[hybrid DFT (HSE06)] YGaSe2 in R-3m, #166, neutral selenium-on-gallium antisite, 28-atom cell: calculated widest gap near the Fermi level = 0.646 eV, calculated gap between filled and empty levels = 0.163 eV, net spin moment of the cell = 3 μB, largest spin moment on one atom = 1.327 μB
[MACE-MPA-0 (machine-learned potential)] Zr6Mn7 in R-3m, (10-11) surface, 8.4 Å film: surface energy = 1.88 J/m2
[HISS] TiMoC (11-20) in R3m, #160, 4.5 Å film: calculated band gap = 0.00 eV
[r²SCAN+D3(BJ)] CaPdAgSi2 in I-4m2, #119: energy of formation = -0.55 eV/atom
[SOGGA] Mg2CdZnO4 (11-20) in P3m1, #156, 8.3 Å film (remark: doubtful: it includes the strain energy of another functional's geometry): surface energy = 1.07 J/m2
[PET-OMat-S (machine-learned potential)] CdZn4S2Se3 in R3m, #160: lowest optical phonon at the zone centre (negative if imaginary) = 33.76 cm⁻¹
[GLLB-SC] Ba2TlPCl2 in P-6m2 (remark: doubtful): hole mass (harmonic mean over directions) = 6.371 m_e
[hybrid DFT (HSE06)] RuFe2Al3 in P4/mmm, (110) surface, 4.1 Å film: density of states within about 0.2 eV of the Fermi level = 0.350 states/eV per atom, spin polarisation near the Fermi level = -25.40 %, largest spin moment on one atom = 2.970 μB
[DFT (r2SCAN)] V2Pd9Bi in P4/mmm: largest spin moment on one atom = 1.917 μB
[DFT (r2SCAN)] HfRhPtAl in I-4m2, #119, scandium dopant on a hafnium site, 1 in 8: substitution energy = -0.42 eV
[MACE-MPA-0 (machine-learned potential)] ScFeCo2Sb2 in Pmn21, #31: bulk modulus = 117 GPa
[DFT (r2SCAN)] MgY2ZrO6 in P21/c, #14, neutral vacant magnesium site, 40-atom cell, from the pure elements: defect formation energy = 9.99 eV
[hybrid DFT (HSE06)] TiPtNiZn in I-4m2, (100) surface, 5.7 Å film: work function = 4.22 eV
[r²SCAN+D3(BJ)] CaAlSiN3 (100) in P21, #4, 14.7 Å film: electron affinity = 0.93 eV
[AM05] PtCuZn3 (001) in C2/c, #15, 8.7 Å film (remark: doubtful): density of states within about 0.2 eV of the Fermi level = 0.352 states/eV per atom
[WC] WIr3 (111) in Pm-3m, #221, 6.7 Å film: density of states within about 0.2 eV of the Fermi level = 0.697 states/eV per atom